Calculations on gaseous SiS⁺ (doublet, cation of: silicon monosulfide) with ωB97X-D3(BJ) yield a d(Si–S) of 2.056 angstrom. Calculations on the transition state of the gas-phase reaction CH3CH2SH + SiCl(OSiH3)3 → HCl + Si(OSiH3)3(SCH2CH3) (singlet path; second reactant: a molecular model of a chloride; surface modeled: silica) with ωB97X-D3(BJ) yield a forming Si–S bond length of 2.24 angstrom and a Mayer bond index for the forming Si-S bond of 0.80.